Calculated properties

[rev-vdW-DF2] SiH3N(CH3)2 adsorbed on Si-terminated PtSi(011) (axes b < a < c) precovered with 6.3 Cl per nm², 1.58 nm² cell: intra-adsorbate C–N bond length = 1.45 Å, intra-adsorbate N–Si bond length = 1.73 Å, longest intra-adsorbate Si-H bond length = 1.50 Å
[rev-vdW-DF2] SiH3N(CH3)2 adsorbed on Si-terminated TaSi2(10-12) precovered with 3.9 N(CH3)2 per nm², 1.53 nm² cell (remark: an adsorbed state may be short-lived; it may split as it lands): intra-adsorbate C–N bond length = 1.45 Å, intra-adsorbate N–Si bond length = 1.72 Å, longest intra-adsorbate Si-H bond length = 1.50 Å